Computed values

monoclinic TaW2Nb [P2/m], -2.4% biaxial strain in the (001) plane, other dimensions held by r2SCAN (remark: doubtful) => ΔE vs. the undeformed cell 35.58 meV atom⁻¹
CuFeCoAu [Pmm2], +1.6% biaxial strain in the (001) plane by EAM (force field) => ΔE vs. the undeformed cell 1.832 meV atom⁻¹, mean in-plane stress (negative in compression) 1.482 GPa
tetragonal Al4Ni3Co [P4/mmm], +1.5% biaxial strain in the (001) plane by PET-OMat-S (machine-learned potential) => ΔE vs. the undeformed cell 2.451 meV atom⁻¹, mean in-plane stress (negative in compression) 2.244 GPa
rock-salt niobium carbide [Fm-3m], -1.5% biaxial strain in the (111) plane by MACE-MPA-0 (machine-learned potential) => ΔE vs. the undeformed cell 8.916 meV atom⁻¹, mean in-plane stress (negative in compression) -8.460 GPa
Sc2GaN3 [P-3m1], -0.75% biaxial strain in the (0001) plane by MACE-MPA-0 (machine-learned potential) => ΔE vs. the undeformed cell 1.870 meV atom⁻¹, mean in-plane stress (negative in compression) -3.730 GPa
trigonal Cd6S3SeTe2 [P3m1], +4.5% biaxial strain in the (0001) plane by PBE => ΔE vs. the undeformed cell 24.48 meV atom⁻¹, mean in-plane stress (negative in compression) 2.902 GPa
SnZrS2Se2, two-dimensional (2D) nanosheet, +2% uniaxial strain along a shortest lattice vector by PBE => ΔE vs. the undeformed cell 2.996 meV atom⁻¹, uniaxial stress (tension positive) 1.095 N/m
tetragonal Al3As2Sb [I-4m2], +1.5% uniaxial strain along [001], other dimensions held by MACE-MPA-0 (machine-learned potential) => ΔE vs. the undeformed cell 1.620 meV atom⁻¹, uniaxial normal stress (compression negative) 1.357 GPa